When Se1 Sr3 Te2 (P6̄m2, no. 187) is calculated with GGA-PBEsol, the formation energy is -1.77 eV per atom.
When Mn2CoPd (P4/mmm) is calculated with DFT-LDA, the formation energy is 0.18 eV per atom.
We ran PET-MAD-S 1.6 (machine-learned potential) on C2 Hf2 N1 Ti1 (I4mm, no. 107) and found that its formation energy is -1.41 eV per atom.
When GeSi2C2Sn (Imm2) is calculated with PET-OMAD-S (machine-learned potential), the formation energy is 0.21 eV per atom.
We ran MS2 on Al1 Tc2 (I4/mmm, no. 139) and found that its formation energy is -0.42 eV per atom.
We ran DFT-LDA on Hg6 Se1 Te5 (Cmmm, no. 65) (remark: doubtful: it includes the strain energy of another functional's geometry) and found that its formation energy is -0.08 eV per atom.
When Ge3 Sb4 (P31c, no. 159) is calculated with DFT-LDA (remark: doubtful: it includes the strain energy of another functional's geometry), the formation energy is 0.21 eV per atom.
When N5 Nb3 Ta2 (Amm2, no. 38) is calculated with GGA-PBE, the formation energy is -1.17 eV per atom.
We ran PBE+U on Co1 O8 Ta2 Zn2 (C2/c, no. 15) and found that its formation energy is -2.55 eV per atom.
We ran GGA-PBE on Ge1 Pt1 Zr1 (F4̄3m, no. 216) and found that its formation energy is -1.01 eV per atom.
We ran DFT-LDA on Co1 Mn1 Pt1 (P3m1, no. 156) (remark: doubtful: it includes the strain energy of another functional's geometry) and found that its formation energy is 0.22 eV per atom.
When CsAg2Cl3 (Cmcm) is calculated with PET-MAD-S 1.6 (machine-learned potential), the formation energy is -1.18 eV per atom.
We ran GGA-PBEsol on Ga1 In1 O6 Sc2 (P6̄m2, no. 187) and found that its formation energy is -2.63 eV per atom.
We ran GGA-PBEsol on Ca1 S3 V1 (P4mm, no. 99) (spins ferromagnetic) (remark: doubtful: it includes the strain energy of another functional's geometry) and found that its formation energy is -1.14 eV per atom.
When Li2 Nb1 O6 Ta1 (R3, no. 146) is calculated with revPBE, the formation energy is -2.58 eV per atom.
We ran r2SCAN meta-GGA on N2 Ta1 W1 (P3m1, no. 156) (remark: doubtful: it includes the strain energy of another functional's geometry) and found that its formation energy is -0.46 eV per atom.